Simulation summary

Crystal, Space group, Case, Functional, Remark, Result, measured
Si₄Ge₃C, P4̄2m, "neutral germanium-on-silicon antisite (GeSi), -3% biaxial strain in the (001) plane, 32-atom supercell", GFN1-xTB (tight binding), -, DOS within ~0.4 eV of EF 0.243 states/eV per atom, -
AgAl, P-6m2, "(11-20) surface, 8.9 Å film", PBE+D3(BJ), -, work function φ 4.08 eV, -
ordered CdSe₀.₅Te₀.₅, R3m, "(112̄0) surface plane, 6.7 Å slab", HSE06@PBE, -, ionization energy 5.86 eV, -
ordered WGe₀.₅Si₁.₅, Aem2, -, vdW-DF-cx, doubtful: it includes the strain energy of another functional's geometry, formation energy from the elements -0.26 eV atom⁻¹, -
rutile titanium(IV) oxide, P4₂/mnm, "(100) surface plane, 4.6 Å slab", revPBE, doubtful: it includes the strain energy of another functional's geometry, E_surf 0.44 J m-2, "TiO2 (rutile, P42/mnm): mean surface energy = 2.2 J/m² (calorimetry)"
NbLi₃Te₄, P4̄3m, -, PBE, -, theoretical energy gap 1.41 eV, -
ordered Sc₀.₅In₀.₂₅Al₀.₂₅N, Pmm2, "cadmium on the aluminum site (CdAl), substitution level 1/4", r2SCAN, -, ΔE_sub 3.97 eV, -
Zn₃Hg₃Se₅Te, P3m1, "neutral mercury interstitial (Hgᵢ), 36-atom cell, chemical potentials of the pure elements", PBEsol, -, defect formation enthalpy ΔHf 0.95 eV, -
ordered Cd₀.₅Hg₀.₅Se₀.₅Te₀.₅, P3m1, "(112̄0) surface plane, 6.8 Å slab", PBE, -, theoretical energy gap 1.22 eV, -
ordered MoS₀.₅Se₁.₅, P3̄m1, "niobium on the molybdenum site (NbMo) (next to 3 S and 3 Se), substitution level 1/12", r²SCAN+D3(BJ), doubtful, total magnetization of the cell 0.124 Bohr magnetons; largest atomic spin magnetic moment 0.036 Bohr magnetons, -
D0c AlPt₃, -, "(101) surface plane, 8.9 Å slab", PBEsol, -, mean NN distance 2.660 Å; vertical distance between the film's topmost and bottommost nuclei 6.655 Å; shortest interatomic distance d_min 2.649 Å, -
Sn₂SiGe₃, P3m1, "neutral tin-site vacancy (VSn) (site 2 of 2), 24-site supercell", PBEsol, -, DOS within ~0.4 eV of EF 0.291 states/eV per atom, -
Sb4SeTe5, -, "neutral Se-on-Te antisite (site 2 of 3) in a sheet, 20-atom cell", r2SCAN, doubtful, EA 4.51 eV, -
HfTiO4, Pc, "(010) surface, 9.4 Å film", HSE06, -, theoretical energy gap 4.61 eV, "HfTiO4 (orthorhombic, Pbcn): optical gap = 3.42 eV (film, annealed, indirect allowed transition, XPS Hf:Ti 0.38:0.62, optical absorption)"
ordered Hg₀.₅Zn₀.₅S₀.₅Se₀.₅, P3m1, "(112̄0) surface plane, 6.1 Å slab", SevenNet-l3i5 (machine-learned potential), -, E_surf 0.20 J m-2, -
PbSb2Te4, R-3m, "sheet, 2 layers", HSE06, -, ionization energy 5.05 eV, -